Computed values

We ran WC on Ni3Fe3Cu2 (Cmmm) (remark: doubtful: it includes the strain energy of another functional's geometry) and found that its alloy formation enthalpy from the Cmmm parent compounds Ni3Cu5 and Ni3Fe5 is 28.67 meV per atom.